Calculated properties

formula, case, functional, remark, result
amorphous InGaZnO_x (In/Ga/Zn molar ratio 1/1/2), "O atom (neighbours Ga at 1.82 Å (which has 4 O), Zn at 2.06 Å (4 O), Zn at 2.06 Å (4 O), Zn at 2.07 Å (4 O)), pristine, quenched model 7, 1 eV broadening, energies calibrated against the measured ZnO peak", r2SCAN with half a core hole, such values missed their lab check; a learned potential made the glass, X-ray absorption onset E_onset at the O K edge (0.25 Mb criterion) 532.33 eV; O K-edge absorption centroid position in the 528–548 eV window 539.28 eV; O K-edge XAS peak position (1st of 4 peaks) 535.1 eV; O K-edge absorption peak energy (2nd of 4 peaks) 539.3 eV; energy of the 3rd of 4 absorption maxima at the oxygen K edge 541.2 eV; oxygen K-edge absorption peak energy (4th of 4 peaks) 543.6 eV
F⁻-induced Si–O bond scission in the SiO2 model cluster Si(OSiH3)F2-OSiH3 in water, "extra explicit waters: 2, etchant: 1 M, mechanism: associative", PBE0-D3(BJ)/SMD//B3LYP-D4, this method missed its lab check, "Gibbs free energy of the reactant complex relative to the separated reactants at 25 °C 38.9 kJ mol⁻¹; Gibbs free energy at 25 °C of adduct intermediate Int1 referenced to the infinitely separated reactants -17.1 kJ mol⁻¹; ΔG_TS2 relative to the free reactants (Si-O bond forming, T = 25 °C) 14.9 kJ mol⁻¹; free energy of intermediate 2 (an adduct) with respect to the isolated reactants at 25 °C 13.4 kJ mol⁻¹; Gibbs free energy of TS3 (2 H transfers) relative to the separated reactants at 25 °C 44.1 kJ mol⁻¹; free energy of adduct intermediate IM3 with respect to the isolated reactants at 25 °C 35.1 kJ mol⁻¹"